Computed values

W3Ge2Si4, (100) film, about 12 Å thick ({112} on the underlying tetragonal axes), with V for the outermost Si
functional: LDA
near-Fermi-level density of states (DOS, window half-width ≈ 0.2 eV): 0.477 states/eV per atom